Simulation summary

Formula, Symmetry, Case, Functional, Remark, Result
ordered Ba0.8Ca0.2F2, "I4/m, no. 87", "(100) surface, d_slab = 9.5 Å", HSE, -, calculated electronic band gap 5.53 eV
TiV2 intermetallic, "I4/mmm, no. 139", -, BEEF-vdW, -, density of states N(E) averaged over approximately E_F ± 0.2 eV 1.540 states/eV per atom; average Fermi velocity 2.639 10⁵ m/s
Sn2Ge3SeTe4, "Cm, no. 8", "Va_Te^0 (site 3 of 4), 30-atom cell, μ_i = μ_i(pure element)", HSE, doubtful: it includes the strain energy of another functional's geometry, formation energy E_f 2.19 eV
AgBiSTe, "P4/nmm, no. 129", "(100) surface, d_slab = 7.0 Å", r²SCAN, -, average nearest-neighbor distance ⟨d_NN⟩ 2.729 Å; slab thickness between the outermost nuclei 5.223 Å; shortest interatomic distance 2.557 Å
Y3Cu2Al intermetallic, "P4/mmm, no. 123", -, GGA-PBEsol, -, bulk modulus B 74 GPa
TlOCl, "Pmmn, no. 59", -, r²SCAN+rVV10, -, mean atomic volume 20.9 A^3/atom
copper silver hafnium phosphide CuAg3Hf2P4, "Cm, no. 8", -, PET-OMat-S (machine-learned potential), -, formation energy from the elements -0.44 eV atom⁻¹
Ti2TaMoAl8 intermetallic, "Pmm2, no. 25", "Zn_Al (site 3 of 8), 1 out of 16", BEEF-vdW, doubtful: it includes the strain energy of another functional's geometry, ΔE_sub 0.38 eV
zinc indium selenide Zn3In2Se6, "R3, no. 146", "Sb_Se (site 1 of 4), 1 out of 18", PET-MAD-S 1.6+D3(BJ) (machine-learned potential), -, ΔE_sub 2.23 eV
niobium tungsten palladium silicide NbWPd2Si2, "P21/m, no. 11", -, GGA-PBEsol, -, density of states N(E) averaged over approximately E_F ± 0.4 eV 0.492 states/eV per atom; arithmetic mean of the Voigt and Reuss shear moduli 84.58 GPa; aggregate Young's modulus Y (VRH) 224.5 GPa; ν (Hill average) 0.327; longitudinal sound speed in the polycrystalline material 5.624 km s⁻¹; S-wave velocity of the polycrystalline material 2.852 km s⁻¹
iron cobalt germanide FeCo2Ge2, "Pmma, no. 51", -, GGA-PBEsol, -, mean atomic volume 12.3 A^3/atom
PdAuNiSn2 intermetallic, "P3m1, no. 156", "(11-20) surface, d_slab = 4.4 Å", r²SCAN, -, workfunction 4.60 eV
barium copper silicide BaCuSi, "P-6m2, no. 187", "(11-20) surface, d_slab = 12.3 Å", AM05, doubtful: it includes the strain energy of another functional's geometry, surface energy 0.91 J/m^2
CaTaNO2, I4/mcm, "(100) surface, 5.4 Å film", HSEsol, doubtful: it includes the strain energy of another functional's geometry, surface energy 1.26 J/m^2
calcium chromium fluoride CaCrF6, "R-3, no. 148", "Bi_Ca, 1 out of 4", r²SCAN+rVV10, -, net spin magnetic moment per cell 9 μ_B; largest atomic spin magnetic moment 1.982 μ_B
CsGeSbBr6, "P312, no. 149", "(11-20) surface, d_slab = 10.8 Å", MGGAC, -, E_vac − E_CBM 3.79 eV